First-principles data

Task: estimate the DFT-PBE result for orthorhombic ordered Zr0.5Hf0.5Cu [#51] (same cell size and shape as ZrTiCu2).
Answer: mean nearest-neighbour distance 2.603 Å and mean distance between the hafnium site and the 13 closest atoms 2.942 Å

Q: What does DFT-PBEsol give for AgInSe2 [R-3m] (+2.4% uniaxial strain along [1-100], other dimensions held)?
A: The mean nearest-neighbour distance is 2.796 Å, the minimum distance from In to its nearest neighbors is 2.807 Å and the maximum first-shell bond length around indium is 2.822 Å.